| Formula | System | Theory | Remark | Result |
|---|---|---|---|---|
| gaseous P(NH2)(NHtBu)2 | name: aminobis(tert-butylamino)phosphine | ωB97M-V//ωB97X-D3(BJ) | - | N 2p share of the orbital emptied by vertical ionization 37 %; P 3p share of the orbital emptied by vertical ionization 35 %; P 3s share of the orbital emptied by vertical ionization 14 %; H 1s share of the orbital emptied by vertical ionization 6 %; root-mean-square radius of the orbital emptied by vertical ionization 1.9 Å |
| gaseous SnH2(NMe2) | name: (dimethylamido)dihydridotin | ωB97M-V//ωB97X-D3(BJ) | spin-contaminated | N 2p share of the orbital emptied by vertical ionization 47 %; Sn 5p share of the orbital emptied by vertical ionization 26 %; H 1s share of the orbital emptied by vertical ionization 16 %; Sn 5s share of the orbital emptied by vertical ionization 8 % |